Simulation summary

A neutral F vacancy (site 3 of 3) in triclinic palladium silver fluoride (PdAg$_2$F$_5$) [P-1, triclinic] (32-atom cell) was studied in HSE06 hybrid DFT (remark: doubtful), where its computed widest gap near the Fermi level equals 1.950 eV.
In substituting for Ag in Ag2O3 [Fdd2] (1 in 12) was studied in HSE06 hybrid DFT, where its computed widest gap near the Fermi level equals 1.582 eV and its computed gap between filled and empty levels equals 1.582 eV.
Experimentally, undoped Bi2Se3 (tetradymite, R-3m) has a band gap of 0.27 eV (298 K). Within evGW0@r2SCAN, a Sc-on-Bi substitution in rhombohedral bismuth(III) selenide (1 in 14) is found to have a computed widest gap near the Fermi level of 1.036 eV and a computed gap between filled and empty levels of 1.036 eV.
A Ge-on-Ga substitution in cubic potassium lithium gallium fluoride (K$_2$LiGaF$_6$) [Fm-3m, cubic] (1 in 4) was studied in HSE06 hybrid DFT, where its computed widest gap near the Fermi level equals 5.065 eV, its computed gap between filled and empty levels equals 1.893 eV, its net spin moment of the cell equals 1 μB and its largest spin moment on one atom equals 0.418 μB.
Neutral antisite P on the Al sublattice (site 2 of 3) in tetragonal Al$_3$NP$_2$ [P-4m2, tetragonal] (48-atom cell) was studied in HSE06 hybrid DFT, where its computed widest gap near the Fermi level equals 0.804 eV and its computed gap between filled and empty levels equals 0.000 eV.
Within HSE06 hybrid DFT, Ba substituting for Cs in CsHF [C2/m] (1 in 8) is found to have a computed widest gap near the Fermi level of 5.766 eV and a computed gap between filled and empty levels of 0.000 eV.
A Bi-on-Te substitution (site 1 of 2) in monoclinic W$_3$S$_4$Te$_2$ [Cm, monoclinic] (1 in 6) was studied in HSE12, where its computed widest gap near the Fermi level equals 0.927 eV, its computed gap between filled and empty levels equals 0.393 eV, its net spin moment of the cell equals 1 μB and its largest spin moment on one atom equals 0.238 μB.
Within DD-PBE0+SOC, an In-on-Al substitution in orthorhombic manganese aluminum silicide (MnAlSi) [Pnma, orthorhombic] (1 in 8) is found to have a computed widest gap near the Fermi level of 0.797 eV and a computed gap between filled and empty levels of 0.797 eV.
Within PBE0, Pt substituting for B in AgBC4N4 [P-43m] (1 in 4) is found to have a computed widest gap near the Fermi level of 4.955 eV, a computed gap between filled and empty levels of 0.000 eV, a net spin moment of the cell of 1 μB and a largest spin moment on one atom of 0.137 μB.
Within mTASK, triclinic tungsten molybdenum sulfide (W$_2$MoS$_6$) [P1, triclinic] is found to have a computed widest gap near the Fermi level of 1.324 eV and a computed gap between filled and empty levels of 1.324 eV.
Neutral antisite Ti on the Na sublattice in trigonal sodium fluorotitanate (Na$_2$TiF$_6$) [P-31m, trigonal] (27-atom cell) was studied in HSE06 hybrid DFT (remark: doubtful: the run may have ended in a false, metastable or unconverged electronic or spin state), where its computed widest gap near the Fermi level equals 3.952 eV, its computed gap between filled and empty levels equals 1.181 eV and its largest spin moment on one atom equals 0.751 μB.
LiLa2FeO6 [R-3] was studied in HSE06 hybrid DFT (remark: not the ground state), where its computed widest gap near the Fermi level equals 2.655 eV, its computed gap between filled and empty levels equals 2.655 eV and its largest spin moment on one atom equals 2.712 μB.
Within DD-r2SCANH, a Ca-on-Ba substitution (7-fold site) in β-K2SO4-type barium orthosilicate (1 in 8) is found to have a computed widest gap near the Fermi level of 7.973 eV and a computed gap between filled and empty levels of 7.973 eV.
A Sb-on-Te substitution (next to 6 Pb) in trigonal Pb$_2$CdSeTe$_2$ [P3m1, trigonal] (1 in 8) was studied in HSE06 hybrid DFT, where its computed widest gap near the Fermi level equals 0.506 eV and its computed gap between filled and empty levels equals 0.000 eV.
Within HSE06 hybrid DFT, Na substituting for Li (site 2 of 2) in Li6CoO4 [P42/nmc] (1 in 24) is found to have a computed widest gap near the Fermi level of 3.912 eV, a computed gap between filled and empty levels of 3.912 eV, a net spin moment of the cell of 12 μB and a largest spin moment on one atom of 2.563 μB.
Experiment gives undoped CdO (Fm-3m) an optical gap of 2.1 eV (mostly optical values, may exceed electronic gap). A neutral O vacancy in cubic cadmium(II) oxide (CdO) [Pm-3n, cubic] (24-atom cell) was studied in TASK, where its computed widest gap near the Fermi level equals 2.089 eV and its computed gap between filled and empty levels equals 2.089 eV.
A Si-on-Ge substitution in orthorhombic YAlGeO$_5$ [Pbam, orthorhombic] (1 in 4) was studied in HSE06 hybrid DFT, where its computed widest gap near the Fermi level equals 6.206 eV and its computed gap between filled and empty levels equals 6.206 eV.
cubic cesium sodium scandium hydride (Cs$_2$NaScH$_6$) [Fm-3m, cubic] was studied in HSE06 hybrid DFT, where its computed widest gap near the Fermi level equals 4.223 eV and its computed gap between filled and empty levels equals 4.223 eV.
Within HSE06 hybrid DFT, a neutral H interstitial in rhombohedral cadmium indium aluminum oxide (Cd$_3$InAlO$_6$) [R3m, rhombohedral] (33-atom cell) is found to have a computed widest gap near the Fermi level of 1.501 eV and a computed gap between filled and empty levels of 0.000 eV.
Within vdW-DF-cx, rhombohedral ordered CdS$_{0.75}$Se$_{0.25}$ [R3m, rhombohedral] is found to have a computed widest gap near the Fermi level of 0.606 eV and a computed gap between filled and empty levels of 0.606 eV.
Within HSE12s, a Pb-on-Sn substitution in trigonal tin mercury sulfide (SnHgS$_2$) [P-3m1, trigonal] (1 in 9) is found to have a computed widest gap near the Fermi level of 0.544 eV and a computed gap between filled and empty levels of 0.000 eV.
Experimentally, undoped Cu2CdSiS4 (orthorhombic, Pmn21) has a band gap of 2.45 eV. Within HSE06 hybrid DFT, a Br-on-S substitution (site 2 of 3) in orthorhombic Cu$_2$CdSiS$_4$ [Pmn2$_1$, orthorhombic] (1 in 16) is found to have a computed widest gap near the Fermi level of 1.133 eV, a computed gap between filled and empty levels of 0.885 eV, a net spin moment of the cell of 1 μB and a largest spin moment on one atom of 0.270 μB.
Within HSE06+D3, Sb substituting for P in MgP2H10O10 [P-1] (1 in 4) is found to have a computed widest gap near the Fermi level of 5.521 eV and a computed gap between filled and empty levels of 5.521 eV.
half-Heusler VRuSb [F-43m, cubic] was studied in HSE06 hybrid DFT, where its computed widest gap near the Fermi level equals 1.208 eV and its computed gap between filled and empty levels equals 1.208 eV.